PET-OMAD-S (machine-learned potential) run on AuSiTiZn (space group Pmmm) finished: enthalpy of formation = -0.41 eV/atom